Computed values

[DFT (r2SCAN)] Rh3GaSb (P4/nmm): crystallographic density Dx = 10.20 g cm⁻³, formation energy with respect to competing phases = 7 meV/atom, crystal binding energy relative to isolated atoms = 4.83 eV/atom, electronic density of states at the Fermi level N(EF) = 0.29 per eV per atom
[r2SCAN+rVV10] VO(AsO4) (P-1): bulk elastic modulus = 55 GPa
[DFT (r2SCAN)] perovskite KTaO3: rigidity modulus = 135 GPa, elastic modulus (E) = 334 GPa [measured: shear modulus 124 GPa, Young's modulus 316 GPa]
[DFT (r2SCAN)] Sr4Zn2Ta2O11 (Cm): calculated band gap = 2.96 eV
[DFT (r2SCAN)] Ba3ScPt2Zn2O3 (P4/nmm) (remark: the magnetic order is undecided): largest site-resolved magnetic moment = 0.04 Bohr magnetons, μ0M = 0.03 T, unsigned degree of spin polarisation at EF = 40 %
[DFT (r2SCAN)] WOsIr2 (Cmcm): calculated band gap = 0.00 eV
[derived from the study of a defect (r2SCAN, against HSE06's band edges), and from the study of self-trapping (r2SCAN, with the carrier's self-interaction removed)] ZrTa2O7 (Pnna): energy change on substituting a proton for a hole = -1.92 eV
[hybrid DFT (HSE06)] LuHfTaO6 (P21/c): high-frequency dielectric constant ε∞ = 4.07, lowest optical phonon frequency at Γ = 53 cm⁻¹, highest Γ-point phonon frequency including LO–TO splitting = 841 cm⁻¹
[DFT (r2SCAN)] W5ReC6 (P-62m): crystallographic density Dx = 15.79 g cm⁻³, formation energy with respect to competing phases = 6 meV/atom, crystal binding energy relative to isolated atoms = 7.91 eV/atom, electronic density of states at the Fermi level N(EF) = 0.12 per eV per atom
[r2SCAN+U+rVV10] CoHPO3 (R-3): bulk elastic modulus = 50 GPa
[DFT (r2SCAN)] Zr36IrAl17C18 (P-6m2) (remark: the magnetic order is undecided): net magnetic moment μ = 0.01 μB/atom
[DFT (r2SCAN)] Mg5Zn2O7 (Pmmn): formation energy from the elements = -2.56 eV/atom
[DFT (r2SCAN)] InMo3O6 (P-62m): bulk elastic modulus = 65 GPa
[DFT (r2SCAN)] Pd3PtB2 (P21): net magnetic moment μ = 0.00 μB/atom
[DFT (r2SCAN)] Cr2CoB2 (Immm): formation energy from the elements = -0.27 eV/atom
[DFT (PBEsol)] LiRhAl2 (Cmme): net magnetic moment μ = 0.00 μB/atom